r2SCAN + SOC predicts that holes in AlPS4 [P-42c] has a thermoelectric power (TEP) at 900 K with doping of 1e+18 per cubic centimetre of 745 μV K⁻¹, a thermoelectric power (TEP) at 900 K with doping of 1e+19 per cubic centimetre of 546 μV K⁻¹, a thermoelectric power (TEP) at 900 K with doping of 1e+20 per cubic centimetre of 350 μV K⁻¹ and a thermoelectric power (TEP) at 900 K with doping of 1e+21 per cubic centimetre of 162 μV K⁻¹.